Calculated properties

## amorphous hydrogenated silicon carbonitride (a-SiCN:H) containing 39 at.% hydrogen (Si36N22C28H54 model), reaction Si-CH3 + H2S → Si-SH + CH4 of one molecule with one Si-CH3 bond, at one 1.85 Å bond picked as typical, with the attacked Si bonded to 1 H, 2 N and 1 C, and the leaving C to 3 H and 1 Si at angles of 110°, 111° and 111° to the bond
transition-state theory on r2SCAN+rVV10 results
remark: not checked against measurements; the glass is a bond-switching model; no tunnelling or back reaction
base-10 logarithm of the ZPE-inclusive rate prefactor in s⁻¹ at 900 °C: 11.1

## Mg-Ti co-doped wurtzite GaN with 25% Mg and 25% Ti on the cation sites, stress-free, one quasi-random Ga24Mg12Ti12N48 cell, uniform polarization reversal through the layered hexagonal structure
HSE06 on r2SCAN+rVV10 geometries results
remark: not checked against measurements
transition-state energy for polarization switching, relative to the initial polar state: 158.0 meV per formula unit

## organosilicate glass (SiCOH) with CH2 as a quarter of its bridges (modelled as Si32C16O48H32), one CO2 molecule, at one cell's bottleneck, in a ring of 7 Si and 7 O atoms, centred 2.45 Å from the nearest atom of the undisturbed glass, closest contact O to H 2.58 Å, at the transition state
r2SCAN+rVV10 results
remark: the glass is a bond-switching model
harmonic vibrational frequency of the guest's 7th highest mode with the glass atoms frozen: 140 cm⁻¹
harmonic vibrational frequency of the guest's 8th highest mode with the glass atoms frozen: 110 cm⁻¹

## aqueous conversion of [Ga(C2H7O7P2)(H2O)4]²⁺ (octahedral, singlet, ligand bound by 2 phosphoryl O, protonated at alcohol O and phosphoryl O ×3) to [Ga(C2H7O7P2)(H2O)5]²⁺ (octahedral, singlet, ligand bound by 1 phosphoryl O, protonated at alcohol O and phosphoryl O ×3), balanced by liquid water; ligand, in any protonation state: 1-hydroxyethane-1,1-diphosphonate
ωB97M-V/SMD//B3LYP-D4 with no outer waters results
remark: not checked against measurements
ΔG° at 25 °C: 11.6 kJ/mol

## cubic rhodium (Fm-3m, #225), bromine hopping between interstitial positions, under 1 bar of Br2, as if the solution stayed dilute and no compound formed
r2SCAN + harmonic transition-state theory results
remark: not checked against measurements; the small cell strains the interstitial, raising its energy; the small cell strains the saddle, raising its energy
log₁₀ of the permeability Φ (atoms m⁻¹ s⁻¹) at 100 °C: -95.1
log₁₀ of the permeability Φ (atoms m⁻¹ s⁻¹) at 400 °C: -44.8
log₁₀ of the permeability Φ (atoms m⁻¹ s⁻¹) at 800 °C: -21.4

## monoclinic hafnium oxide, oxygen vacancy defect adjacent to titanium at the hafnium position, charge -2, spin 1, on the O site with 4 Hf at a mean 2.20 Å, about C1 symmetry, nucleus: O with 2 Hf at 1.98 to 2.04 Å and 1 Ti at 2.17 Å, 2.17 Å from the atom with the most spin
HSE results
¹⁷O Fermi contact term: 2.58 MHz
¹⁷O dipolar hyperfine coupling T (A∥ = a_iso + 2T): -0.65 MHz
net spin within the atom's Voronoi cell: 0.034 electrons
s contribution to the site's PAW-sphere spin magnetisation: -0.001 electrons

## monoclinic tungsten diphosphide (C2/m, #12), r2SCAN structure, axes b < c < a
r2SCAN + spin-orbit coupling + Boltzmann transport with a constant relaxation time results
remark: the same calculation in r2SCAN missed its lab check on Hall coefficients for a constant mean free path; a component's sign depends on the scattering that is assumed; so anisotropic that a polycrystal's value can lie far from the mean
ordinary RH at 295 K (low-field limit, directional average, negative if electron-like): -6.43 ×10⁻¹⁰ m³/C

## methyl-terminated OSG (SiCOH) with Me/Si ≈ 0.33 (Si30C10O55H30 cell), reaction Si-CH3 + HCl → Si-Cl + CH4 of one molecule with one Si-CH3 bond, at one 1.83 Å bond picked as typical, with the attacked Si bonded to 3 O and 1 C, and the leaving C to 3 H and 1 Si at angles of 110°, 110° and 112° to the bond, in the product
r2SCAN+rVV10 results
remark: the glass is a bond-switching model
Bader effective charge of the Si being attacked: 3.20 e
q_Bader(Cl of the molecule): -0.76 e

## a free-standing (100) film of 3 cation layers cut from antipolar orthorhombic (Pbca) ZrO2, indexed on a 10.1 × 5.3 × 5.1 Å cell, bare
LDA on r2SCAN+rVV10 geometries results
remark: not checked against measurements
total energy of the corresponding bulk phase relative to the bulk m-phase (P21/c): 26.4 meV per cation

## silicon dangling bond back-bonded to three silicon atoms near the interface of Al2O3 with Si(001), 0.6 Å into the Si from interface 2, the lower (001) face of Si against Al2O3
HSE results
remark: one site in one model; this method failed its lab check
Fermi energy relative to the Si VBM at which charge states +1 and 0 are equally stable: 0.02 eV
trap depth below the Si conduction band, +1/0 transition: 1.10 eV
E(+1/0) − EV, with EV of amorphous Al2O3: 3.45 eV
trap level (+1/0) below EC of a-Al2O3: 1.99 eV
Fermi energy relative to the Si VBM at which charge states 0 and -1 are equally stable: 0.76 eV
trap depth below the Si conduction band, 0/-1 transition: 0.37 eV

## amorphous Ga-Zn mixed oxide with a molar Ga-to-Zn ratio of 2:1, O atom (bonded to 1 Ga and 3 Zn; 3.75 Å from the defect) at interstitial H (charge -1; as H on metal; nearest metals Zn at 1.7 Å, Zn at 1.8 Å, Zn at 1.9 Å, Ga at 3.1 Å and Ga at 3.5 Å)
HSE06 on r2SCAN geometries results
remark: such values missed their lab check; a learned potential made the glass; usually not the lowest form at this charge; includes a lasting rearrangement of the glass
¹⁷O quadrupole coupling constant (C_Q): 3.43 MHz

## 1L-MoS2, one impact of a neutral 25 eV Xe atom, incident along the normal, on a line that passes 1.44 Å from S at the top and 1.89 Å from S at the top, slab at 0 K, depths below the host's highest atom, negative above it
r2SCAN molecular dynamics results
remark: one trajectory, not a mean
potential energy change at 65.5 fs: 15.89 eV
potential energy change at 108 fs: 19.90 eV
potential energy change at 184.4 fs: 12.27 eV
potential energy change at 205.6 fs: 9.06 eV
potential energy change at 226.4 fs: 6.00 eV
potential energy change at 265.9 fs: 9.09 eV

## alpha-AlF3(11-20), reaction Al* + 3 F* + SiH4(g) → Al vacancy + AlHF2(g) + SiH3F(g) at a top Al atom (originally bonded to 5 F), 1.39 nm² cell
ωB97M-V//r2SCAN+rVV10 results
remark: r2SCAN+rVV10 missed its lab check on which materials etch
energy change of the overall reaction per etched atom: 4.46 eV

## the reactant complex of the gas-phase reaction Al(CH3CH(CH3)O)(CH3)2 + cyclo[NHSiH2NHSiH2] → Al(cyclo[NSiH2NHSiH2])(CH3)2 + CH3CH(CH3)OH, singlet; second reactant: a molecular model of a silazane ring of two Si; surface modeled: silicon nitride
ωB97X-D3(BJ) results
H-O internuclear distance for the bond formed in going from reactants to products: 3.62 Å
H–O Mayer BO (bond made in the reaction): 0.00

## first intermediate (INT1) in the aqueous reaction of H3PO4 with Si(OH)3-NHSiF3 (silicon nitride cluster model, Si-N scission), 3 further explicit waters, etchant at 1 mol/L, associative path; at this point: adduct
ωB97M-V/SMD//B3LYP-D4 results
Si-N Wiberg bond order (bond to the leaving group): 0.71
IAO net charge q(Si) of the central atom: 1.86 e
IAO-derived partial atomic charge on the N being displaced: -1.21 e

## gas-phase dissociation Sn(tBu)(NMe2)3 → Sn(tBu)(NMe2)2 + NMe2
PBE0-D3(BJ)//ωB97X-D3(BJ) results
remark: not checked against measurements
dissociation energy at 0 K: 2.28 eV